DFT results

When CaPtHf2O6 (space group Cmmm) is calculated with HSE06, the calculated band gap is 2.46 eV. When a (010)-oriented germanium(II) selenide surface (space group Cmc21) is calculated with r²SCAN+D4, the surface energy is 0.21 J/m². We ran r²SCAN+U on CuNi3O4 (space group Cmmm) and found that its volume is 9.3 Å³ per atom. When MgTaCoPdSb2 (space group I212121) (temperature: 300) is calculated with Boltzmann equation in PET-MAD, on a structure that the potential relaxed and DFT didn't, the mean lattice thermal conductivity at 300 K by the Boltzmann equation in a learned potential is 5.86 W/(m K), the lattice thermal conductivity in its best direction at 300 K by the Boltzmann equation in a learned potential is 6.38 W/(m K), the lattice thermal conductivity in its worst direction at 300 K by the Boltzmann equation in a learned potential is 5.38 W/(m K), the ratio of the best direction's lattice thermal conductivity to the worst's at 300 K by the Boltzmann equation in a learned potential is 1.19, the mean lattice thermal conductivity with one isotope of each element at 300 K by the Boltzmann equation in a learned potential is 5.90 W/(m K) and the mean width of the phonons, as a share of their frequency, at 300 K by the Boltzmann equation in a learned potential is 1.00 %. When TlBiZr2Se6 (space group R-3) is calculated with r²SCAN, the net moment is 0.00 μB per atom. We ran r²SCAN on Be18Si5C14 (space group P-4m2) and found that its reflectance at 58.4 nm by TDDFT is 42.4 %, its reflectance at 30.4 nm by TDDFT is 0.83 %, its depth of absorption at 58.4 nm by TDDFT is 9.2 nm and its depth of absorption at 30.4 nm by TDDFT is 56.7 nm. When Gd3RuN4 (space group Pmmm) is calculated with r²SCAN, the largest atomic moment is 6.91 μB, the magnetisation is 2.11 T, the size of the spin polarisation at Fermi level is 46 % and the lead of parallel spins over the best other order is 9 meV per magnetic atom. When LiErMgWN4 (space group Pc) is calculated with r²SCAN (remark: 4f moments left out), the net moment is 0.00 μB per atom. When LiCa2NiN2 (space group Pmmm) (wavelength: 5000, thickness: 10) is calculated with r²SCAN, from the optical spectrum, the plasma energy of the free electrons is 2.79 eV. We ran r²SCAN+U on WMo2O6 (space group Pbcn) and found that its largest atomic moment is 1.71 μB, its magnetisation is 0.00 T and its lead of parallel spins over the best other order is -51 meV per magnetic atom. We ran r²SCAN on Sc2O (space group I41/amd) and found that its volume is 15.6 Å³ per atom. We ran r²SCAN with independent particles and HSE06's gap, where absorption reaches 1 per μm on cadmium metatitanate (space group Pnma) (gap: HSE06, wavelength: 589, thickness: 500) and found that its photon energy at which absorption reaches 1 per μm is 3.94 eV. When the (001) surface of paracostibite (cobalt sulfoantimonide) (no spin) is calculated with r²SCAN, the surface energy is 0.79 J/m². We ran r²SCAN on a (110)-oriented Fe3Cu3Zn2 surface (space group P4/mmm) and found that its surface energy is 1.71 J/m². When a (10-11)-oriented SrFe4O7 surface (space group P-31c) is calculated with r²SCAN, the surface energy is 1.06 J/m². When platinum ditelluride (space group R-3m) is calculated with r²SCAN+rVV10, the density is 9.16 g/cm³, the energy above competing phases is 25 meV/atom, the cohesive energy is 4.07 eV/atom and the states at Fermi level is 0.24 per eV per atom. Measurements on PtTe2 (moncheite, P-3m1) find a density of 10.16 g/cm³.